r2SCAN+rVV10 gives Bi3NaS4 (space group Pm-3m) a magnetic moment per atom of 0.00 μ_B/atom.